| Formula | Symmetry | Case | Theory | Remark | Result |
|---|---|---|---|---|---|
| orthorhombic Pb3GeSn2 | Imm2, orthorhombic | strained +4.5% in shear between [100] and [010] | revTPSS | - | density of states N(E) averaged over approximately E_F ± 0.2 eV 0.250 states/eV per atom |
| monoclinic TaPtTe4 | P2/m, monoclinic | - | DFT (PBE) | - | density of states N(E) averaged over approximately E_F ± 0.2 eV 0.603 states/eV per atom |
| trigonal HfSi2CGe2 | P3m1, trigonal | - | DFT (PBEsol) | - | density of states N(E) averaged over approximately E_F ± 0.2 eV 0.422 states/eV per atom |
| Mn6SiSnC2 | P4/mmm | - | rSCAN | - | density of states N(E) averaged over approximately E_F ± 0.2 eV 1.028 states/eV per atom; degree of spin polarisation around E_F -27.97 %; largest atomic spin magnetic moment 2.511 μ_B |
| monoclinic Fe3Pt2Ni5 | C2/m, monoclinic | biaxially strained by +4.5% in the (001) plane | DFT-LDA | - | density of states N(E) averaged over approximately E_F ± 0.2 eV 1.264 states/eV per atom; degree of spin polarisation around E_F -67.32 %; largest atomic spin magnetic moment 2.892 μ_B |
| trigonal ZrMoN2 | P-3m1, trigonal | +2% strain along the [1-100] axis, no transverse cell relaxation | DFT (PBE) | - | density of states N(E) averaged over approximately E_F ± 0.2 eV 0.358 states/eV per atom; ⟨v_F⟩ 3.306 10⁵ m/s; E_strained − E_unstrained 5.867 meV per atom; longitudinal stress in uniaxial tension (+) or compression (−) 8.525 GPa |
| NiAs-type molybdenum mononitride | P6_3/mmc, hexagonal | ε_biax = +1.5% in the (0001) plane, all other strains zero | PBE+rVV10L | - | density of states N(E) averaged over approximately E_F ± 0.2 eV 0.497 states/eV per atom; ⟨v_F⟩ 6.678 10⁵ m/s; E_strained − E_unstrained 10.25 meV per atom; avg. in-plane stress (+ = tension) 11.07 GPa |
| orthorhombic Fe6CoNi | Amm2, orthorhombic | - | DFT (PBEsol) | - | density of states N(E) averaged over approximately E_F ± 0.2 eV 1.023 states/eV per atom; degree of spin polarisation around E_F -32.74 %; largest atomic spin magnetic moment 2.488 μ_B |
| HfNbCN | P4/mmm | - | DFT (PBEsol) | - | density of states N(E) averaged over approximately E_F ± 0.2 eV 0.349 states/eV per atom; ⟨v_F⟩ 8.040 10⁵ m/s |
| ThV2H2 | P6/mmm | on the lattice of ThCu2H2 | r2SCAN+rVV10 | - | density of states N(E) averaged over approximately E_F ± 0.2 eV 0.903 states/eV per atom |
| L12-ordered Au3Cu | - | biaxially strained by +1% in the (001) plane | PBEsol+D3(BJ) | doubtful | density of states N(E) averaged over approximately E_F ± 0.2 eV 0.238 states/eV per atom |
| cubic AuZn | Pm-3m, cubic | with the lattice vectors of AuCd | DFT-LDA | - | density of states N(E) averaged over approximately E_F ± 0.2 eV 0.256 states/eV per atom; ⟨v_F⟩ 14.59 10⁵ m/s |
| TiMo | Cmmm | - | DFT (r2SCAN) | - | density of states N(E) averaged over approximately E_F ± 0.2 eV 1.115 states/eV per atom; ⟨v_F⟩ 4.619 10⁵ m/s |
| trigonal Nb2SSeTe2 | P3m1, trigonal | - | DFT-LDA | - | density of states N(E) averaged over approximately E_F ± 0.2 eV 1.157 states/eV per atom |
| cubic silver | Fm-3m, cubic | - | WC+SOC | - | density of states N(E) averaged over approximately E_F ± 0.2 eV 0.269 states/eV per atom; ⟨v_F⟩ 13.99 10⁵ m/s |
| Cr2S2Se | - | two-dimensional (2D) nanosheet | DFT (PBE) | - | density of states N(E) averaged over approximately E_F ± 0.2 eV 0.673 states/eV per atom; largest atomic spin magnetic moment 2.988 μ_B |
| trigonal Sn2CGe | P3m1, trigonal | - | DFT-LDA | - | density of states N(E) averaged over approximately E_F ± 0.2 eV 0.161 states/eV per atom; ⟨v_F⟩ 4.077 10⁵ m/s; G_VRH 42.11 GPa; VRH Young's modulus 107.6 GPa; elastic stiffness constant C11 129.2 GPa; elastic stiffness constant C12 55.26 GPa |
| GeZn3O4 | P4/mmm | - | DFT (PBEsol) | - | density of states N(E) averaged over approximately E_F ± 0.2 eV 0.066 states/eV per atom |
| 1T-chromium disulfide | - | +2.4% uniaxial strain parallel to [1-100] | DFT-LDA | - | density of states N(E) averaged over approximately E_F ± 0.2 eV 0.726 states/eV per atom; ⟨v_F⟩ 2.450 10⁵ m/s; degree of spin polarisation around E_F 85.93 %; largest atomic spin magnetic moment 2.136 μ_B |
| monoclinic NiCu3 | C2/m, monoclinic | - | DFT (PBE) | - | density of states N(E) averaged over approximately E_F ± 0.2 eV 0.515 states/eV per atom |
| monoclinic RuIrSe4 | P2/m, monoclinic | - | rVV10 | - | density of states N(E) averaged over approximately E_F ± 0.2 eV 1.063 states/eV per atom |
| CdSbSnBr | Pmmn | +1.5% uniaxial strain along [010] | PBEsol+SOC | - | density of states N(E) averaged over approximately E_F ± 0.2 eV 0.284 states/eV per atom |
| Nb4CN3 | Pm-3m | - | DFT (PBE) | - | density of states N(E) averaged over approximately E_F ± 0.2 eV 0.500 states/eV per atom |
| orthorhombic MoFe2B4 | Immm, orthorhombic | - | DFT (r2SCAN) | - | density of states N(E) averaged over approximately E_F ± 0.2 eV 0.422 states/eV per atom; degree of spin polarisation around E_F -40.75 %; largest atomic spin magnetic moment 1.263 μ_B |